| formula | space group | method | result |
|---|---|---|---|
| tetragonal intermetallic ScMn4Pd15 | P4/mmm, tetragonal | r2SCAN | states at the Fermi level per eV per atom of its element (Sc 3d) 0.33; states at the Fermi level per eV per atom of its element (Mn 3d) 0.18; states at the Fermi level per eV per atom of its element (Pd 4d) 0.75 |
| Gd9Bi5O5 | P4/n | r2SCAN | states at Fermi level with spin-orbit coupling 0.30 per eV per atom |
| orthorhombic O12S3Y2 | Pbcn, orthorhombic | r2SCAN | field gradient Vzz (Y) 2.28 ×10²¹ V/m²; field gradient's asymmetry (Y) 0.35 |
| orthorhombic intermetallic HfPt | Pnma, orthorhombic | r2SCAN | resistivity times mean free path along worst axis 19.5 ×10⁻¹⁶ Ω m² |
| monoclinic PtSnF6 (platinum tin fluoride) | C2/m, monoclinic | r²SCAN+rVV10 | elastic constant (C11) 35.7 GPa; elastic constant (C12) 29.8 GPa; elastic constant (C13) 31.5 GPa; elastic constant (C22) 106 GPa; elastic constant (C23) 40.9 GPa; elastic constant (C33) 48.4 GPa |
| monoclinic intermetallic FeRh8Pt2 | C2/m, monoclinic | r2SCAN | log moment slope with log volume 1.05; hydrostatic bulk modulus 265 GPa |
| orthorhombic intermetallic Mg3InGa7 | Cmcm, orthorhombic | r2SCAN | field gradient Vzz (In) 3.99 ×10²¹ V/m²; field gradient's asymmetry (In) 0.52; quadrupole coupling size (In) 74.5 MHz; highest NQR line (In) 12.1 MHz |
| monoclinic C2H2N8O3Pb | C2/c, monoclinic | HSE06 | calculated least direct gap 4.26 eV; calculated band gap with spin-orbit coupling 4.15 eV; calculated least direct gap with spin-orbit coupling 4.18 eV |
| Sr2LaInSe4 | P2/m | r²SCAN+rVV10 | hole mass (at 9° from the normal to the ab plane) 0.27 m_e; hole mass (along b) 0.52 m_e; hole mass (at 9° from a) 0.97 m_e |
| orthorhombic LiPaSnS4 (lithium protactinium tin sulfide) | Imma, orthorhombic | r²SCAN+rVV10 | calculated band gap 0.70 eV |
| trigonal Cs3Cu2MnCl9 (cesium copper manganese chloride) | P-3m1, trigonal | r²SCAN+U+rVV10 | states at the Fermi level 0.16 per eV per atom |
| orthorhombic intermetallic Mo2RhPt5 | Amm2, orthorhombic | r2SCAN | unscreened plasma energy of free electrons 4.13 eV; least unscreened plasma energy over polarisations 2.60 eV; sunlight absorbed by an opaque piece 33 %; daylight through a 10 nm film 10 %; width of hyperbolic range 0.00 eV; mean interband ε2 from 800 to 2500 nm 62 |
| rhombohedral intermetallic Hf3Rh4 | R-3, rhombohedral | r2SCAN | field gradient Vzz (Hf) -9.12 ×10²¹ V/m²; field gradient's asymmetry (Hf) 0.53; quadrupole coupling size (Hf) 743 MHz; highest NQR line (Hf) 155 MHz |
| orthorhombic Y4BiTe3 (yttrium bismuth telluride) | Cmmm, orthorhombic | r²SCAN+rVV10 | permittivity at 633 nm (ε1) 3.1; permittivity at 633 nm (ε2) 3.7 |
| cubic intermetallic Sr3Ir4Al4 | I-43m, cubic | r2SCAN | quadrupole coupling size (Al) 14.0 MHz; highest NQR line (Al) 4.20 MHz |
| monoclinic O6TeZn3 | P21/c, monoclinic | r²SCAN shifted to the HSE06 gap | refractive index at long wavelengths 1.99; electronic permittivity 3.97; refractive index at 589 nm 2.03; birefringence at long wavelengths 0.016; birefringence at 589 nm 0.016; Abbe number 32 |
| orthorhombic Sr3Ga2SnSi (strontium gallium tin silicide) | Imm2, orthorhombic | r2SCAN | bulk modulus 43 GPa |
| tetragonal Nb4FeP (niobium iron phosphide) | P4/mcc, tetragonal | r2SCAN | bulk modulus 194 GPa |
| monoclinic intermetallic MgZn2Ga6 | C2/c, monoclinic | r2SCAN | quadrupole coupling size (Zn) 13.8 MHz; highest NQR line (Zn) 3.89 MHz |
| Rb2CdInBr5 | Cmc21 | r²SCAN+rVV10 | mean Bader basin volume (Rb) 28.8 Å³; mean Bader basin volume (Cd) 17.7 Å³; mean Bader basin volume (In) 34.2 Å³; mean Bader basin volume (Br) 40.0 Å³ |
| tetragonal intermetallic ZrNbMn2 | P4/mmm, tetragonal | r2SCAN | largest spin moment within a sphere 3.56 μB; best other order less best altermagnet -312 meV per magnetic atom |
| tetragonal intermetallic FrRb4Au5 | P4/mmm, tetragonal | r2SCAN | mean Bader basin volume (Fr) 38.4 Å³; mean Bader basin volume (Rb) 27.2 Å³; mean Bader basin volume (Au) 41.8 Å³ |
| orthorhombic intermetallic NaCePd2In4 | Amm2, orthorhombic | r2SCAN | resistivity times mean free path along worst axis 24.8 ×10⁻¹⁶ Ω m²; spin polarisation of current -7 % |
| TiGeMoO6 | P-31c | r²SCAN+U | energy above hull 80 meV/atom; density 5.56 g/cm³ |